First-principles data

tetragonal Pb3SeTe2 (space group I4/mmm) | revTPSS | onset of strong absorption (10 per μm) 1.328 eV | reflectance at 589 nm 65.02 % | refractive index at 589 nm 6.266 | extinction coefficient at 589 nm 4.342 | refractive index at 193 nm 1.189 | extinction coefficient at 193 nm 1.800
orthorhombic AgTeS2 (space group Pmn21) | SCAN+rVV10 (remark: doubtful: the average over energy may be far from the value at the Fermi level itself, and can even change the other way) | density of states within about 0.2 eV of the Fermi level 0.182 states/eV per atom
HgCdSeTe (space group P3m1) | SOGGA | volume 31 Å³/atom
tetragonal PbCdSn2Se4 (space group I4/mmm), in the PbCdSn2S4 lattice | AM05 | density of states within about 0.2 eV of the Fermi level 0.077 states/eV per atom